α-gallium mononitride, complex of a Fe-on-Ga substitution and an As-on-N substitution, charge +2, spin 5/2, about Cs symmetry, nucleus: Ga with 3 N at 1.89 to 1.90 Å and 1 As at 2.42 Å, 4.0 Å from the atom with the most spin, mean of 2 alike by PBEsol on HSE06 geometries (remark: a state with opposed spins is lower; not HSE06's ground state; not a gapped ground state in this method; the isotropic part lacks core polarization) → Fermi contact term for ⁶⁹Ga -5.49 MHz, ⁶⁹Ga anisotropic hyperfine parameter b (A∥ = a + 2b) 2.98 MHz